Calculated properties

BiO6Pb2V (space group P4/mmm, no. 123) was studied in PBEsol (remark: not the ground state), where its unit cell dimension a equals 4.159 Å, its length of lattice vector c equals 8.118 Å, its D_calc equals 9.109 g/cm^3 and its mean NN distance equals 2.118 Å.
A sheet of ZrNCl (-0.75% uniaxial strain in its plane, at right angles to a shortest lattice vector) was studied in r2SCAN, where its energy relative to the unstrained structure equals 0.507 meV atom⁻¹ and its uniaxial stress (tension positive) equals -0.968 N/m.
ordered Sn0.125Si0.875 (space group R3m, no. 160) ((0001) plane strained biaxially by +1%) was studied in GFN1-xTB (tight binding), where its energy relative to the unstrained structure equals 2.263 meV atom⁻¹ and its mean in-plane stress (negative in compression) equals 1.527 GPa.
Within r2SCAN, CGe4PbSi4 (space group Imm2, no. 44) ((001)-plane biaxial strain: +3%, cell clamped out of plane) is found to have an energy relative to the unstrained structure of 20.68 meV atom⁻¹ and a mean in-plane stress (negative in compression) of 5.093 GPa.